First-principles data

hexagonal ZnO (P63mc) with Bi substituting for 2.78% of the Zn atoms (1.2×10²¹ cm⁻³), regularly spaced neutral dopants, constrained to the pristine r2SCAN cell, no SO coupling by TASK on r2SCAN geometries (remark: not checked against measurements) → Ω_cell × rms electron–dopant matrix element M_kk′ for k and k′ 0.60 Å⁻¹ apart at 1.05 eV from the band edge 150 eV Å³
amorphous In-Ga-Zn-O (In:Ga:Zn = 2:1:1), Zn atom (neighbours O at 1.87, 1.87 and 1.99 Å; nearest metal Zn at 2.86 Å; 2.24 Å from the defect) at an O vacancy (charge +2; the missing O was bonded to 1 In, 2 Ga and 1 Zn; nearest metals In at 1.9 Å, Ga at 2.2 Å, Zn at 2.2 Å, Ga at 2.3 Å and Zn at 2.9 Å) by r2SCAN ΔSCF (remark: not checked against measurements; a learned potential made the glass; without the cell's charged background, about 0.2 eV higher per unit of positive charge) → Zn 2p core-level shift (CLS) from the mean Zn binding energy in the pristine film 0.99 eV
Sr-doped InGaZnO4 (R3m, 6.25% of Zn sites, 7.7×10²⁰ cm⁻³), Ga and Zn ordered into separate layers, periodic C_1h impurity centers in the neutral charge state, lattice vectors from r2SCAN before doping, SOC off by LAK on r2SCAN geometries (remark: not checked against measurements) → calculated undoped host band gap 1.978 eV, calculated occupied–unoccupied gap of the doped cell on the sampled k-grid 2.062 eV
gas-phase reaction Ga(Me-amd)3 + H2O → Ga(OH)(Me-amd)2 + HMe-amd, Me-amd: N,N'-dimethylacetamidinato by transition-state theory on r2SCAN-D4//PBE0-D3(BJ) (remark: not checked against measurements; the saddle lies below the separated products; the reactants first form a complex; the barrier from the reactants' complex may be much higher) → log10 of the pseudo-first-order rate constant in s⁻¹ at 100 Pa of co-reactant and 200 °C 6.6, log10 of the pseudo-first-order rate constant in s⁻¹ at 100 Pa of co-reactant and 300 °C 5.6, log10 of the pseudo-first-order rate constant in s⁻¹ at 100 Pa of co-reactant and 400 °C 5.0
Mo3Si (space group Pm-3n), Cl randomly substituted for Mo, 8% of Mo sites, equivalent to 6.2 per 100 total lattice sites, no thermal vibrations, isotropic average by r2SCAN + Kubo-Greenwood on PBEsol geometries (remark: many defects may have changed form on relaxing) → residual electrical resistivity 88.8 μΩ·cm, specific residual resistivity of the defects ρ_0/c 14 μΩ cm per % of sites
GaN/Si3N4 heterostructure formed on the polar surfaces of GaN, N atom (bonded to 1 H at 1.02 Å and 2 Si at 1.69 to 1.72 Å; 2.8 Å from the defect's centre; 2.8 Å into the amorphous Si3N4 from the interface at the Ga face (0001) of GaN) at an N dangling bond (backed by two Si and one Ga) (charge -1; 1.1 Å into the amorphous Si3N4 from the interface at the Ga face (0001) of GaN) in a stack by r2SCAN ΔSCF on HSE06 geometries (remark: atoms' shifts narrowly missed their lab check; one small model of the interface) → N 1s core-level shift relative to the same atom in the defect-free structure -0.80 eV
hexagonal GaN, pair made of B at the Ga position and Cd at the Ga position, charge 0, spin 1/2, about C1 symmetry, nucleus: Cd with 4 N at 2.14 to 2.35 Å, part of the defect, 2.35 Å from the atom with the most spin by HSE06 → net spin within the atom's Voronoi cell 0.038 electrons, net s-electron spin within the atom's projector augmented-wave sphere -0.014 electrons, l = 1 component of the spin population in the atom's PAW sphere 0.022 electrons, d contribution to the site's PAW-sphere spin magnetisation 0.032 electrons, N_f↑ − N_f↓ in the atom's PAW sphere 0.002 electrons
sapphire (Al2O3), vanadium at the Al position, neutral charge state, spin moment 2 μ_B, orientationally averaged by PBEsol (partly with r2SCAN force constants) + T-matrix and Boltzmann transport (remark: the same calculation in r2SCAN missed its lab check; leaves out scattering by the defect's spin or reorientation; sensitive to a small gap between the defect's levels) → defect concentration for a 10% reduction in lattice thermal conductivity at 300 K 1.1e+20 cm⁻³
H_O in an amorphous HfO2/amorphous SiO2 stack between TiN(001) electrodes with 1.7 excess O per nm², 10.9 Å from the electrode's outer plane at interface 1 (with the amorphous HfO2) and 1.3 Å from the boundary between the oxides, in the amorphous HfO2, at a site bonded to 3 Hf, 8.6×10¹³ per cm² by HSE06 (remark: one site in one model) → stable charge state for E_F at the electrode Fermi level -1 e, distance from the H atom to its nearest bonded neighbour, Hf 1.870 angstrom
freestanding HfO2 membrane with (011) faces and 8 cation layers, derived from the polar oIII polymorph (Pca2_1), polarization along c, per 37 Å² cell: 3 H2O on each side, 1 H⁺ removed from the positive side and added to the negative side by r2SCAN on r2SCAN+rVV10 geometries (remark: not checked against measurements; the bare film is only metastable) → cumulative H2O adsorption energy per cell on the initially bare film (negative if energetically favoured) -9.500 eV
In2O3 in the amorphous state, In atom (bonded to 6 O; 3.48 Å from the defect) at an O vacancy holding two H (charge +2; as one H on metal and a hydroxyl; the missing O was bonded to 4 In; nearest metals In at 2.1 Å, In at 2.1 Å, In at 2.4 Å, In at 2.6 Å and In at 3.5 Å) by r²SCAN (remark: not checked against measurements; a learned potential made the glass; without the cell's charged background, about 0.2 eV higher per unit of positive charge; with the core hole its sign may differ) → initial-state In 1s core-level shift (CLS) from the mean In binding energy in the defect-free film -0.07 eV, In 1s binding energy shift without final-state effects, relative to the same atom in the absence of the defect 0.18 eV
α-AlF3(01-12) with one extra AlF3 formula unit, reaction Al* + 3 F* + 2 Htfac(g) → AlF(tfac)2(g) + 2 HF(g) (tfac = trifluoroacetylacetonate) at the added Al atom (originally bonded to 5 F), simulation cell with a 1.92 nm² cross-section parallel to the surface by ωB97M-V//r2SCAN+rVV10 (remark: r2SCAN+rVV10 missed its lab check on which materials etch) → overall reaction energy, normalised to the number of atoms removed 2.16 eV
bare TiN(100), surface Ti atom (bonded to 5 N, and to N of the adsorbate; level with the adsorbate-free surface's top heavy atom; one of 3 alike) beside intact adsorbed Hf(NEtMe)4, coverage 0.56 per nm² by RPBE ΔSCF on r2SCAN+rVV10 geometries (remark: its lab check passed, but had no case like this; its calibration, in a metal, may not carry over) → E_B(Ti 2p3/2) (E_F = 0, calibrated to one experimental line) 454.88 eV
amorphous In-Ga-Zn oxide (In:Ga:Zn = 3:1:1), In atom (bonded to 6 O; 3.67 Å from the defect) at an O vacancy holding two H (charge 0; as two H on metals; the missing O was bonded to 4 In; nearest metals In at 2.1 Å, In at 2.2 Å, In at 2.4 Å, In at 2.6 Å and In at 3.8 Å) by LAK on r2SCAN geometries (remark: such values missed their lab check, which had only other elements; a learned potential made the glass; the structure isn't a minimum in HSE06) → ¹¹⁵In NQCC (C_Q) -204 MHz
InGaZnO4 in the amorphous state, reaction Zn-O + H2 → Zn-H + H-O of one molecule with one Zn-O bond, single site picked for low TS energy, d(Zn–O) = 1.97 Å, attacked Zn coordination 4 O, leaving O coordination 2 Zn + 2 In, angles to the bond at that O = 84°, 113°, 166° by transition-state theory on r2SCAN+rVV10 (remark: not checked against measurements; a learned potential made the glass; the search is unsure in glasses with a metal; reducing the cations instead may be far more favourable; no tunnelling or back reaction) → intrinsic rate constant at 400 °C with the molecule in place at the bond (log10 of the value in s⁻¹) 7.3, log10(r/s⁻¹) for the per-bond rate r at 400 °C and an equilibrium gas pressure of 1 bar 0.0, intrinsic rate constant at 900 °C with the molecule in place at the bond (log10 of the value in s⁻¹) 9.3, log10(r/s⁻¹) for the per-bond rate r at 900 °C and an equilibrium gas pressure of 1 bar 2.8
amorphous In-Ga-Zn-O (In:Ga:Zn = 1:2:1), O atom (bonded to 1 In and 3 Ga; 2.96 Å from the defect) at interstitial H (charge -1; as H on metal; nearest metals In at 1.7 Å, Ga at 1.8 Å, Ga at 2.5 Å, Zn at 3.1 Å and Ga at 3.4 Å) by r²SCAN (remark: such values missed their lab check; a learned potential made the glass; usually not the lowest form at this charge; includes a lasting rearrangement of the glass) → nuclear quadrupole coupling constant C_Q of ¹⁷O -2.25 MHz, EFG asymmetry parameter η 0.65